With BEEF-vdW, we obtain for Ni substituting for Ru (next to 7 Al, 6 Ru and 1 Ta) in TaRu6Al5 (space group C2/m) (1 in 18) a density of states within about 0.4 eV of the Fermi energy of 0.591 states/eV per atom.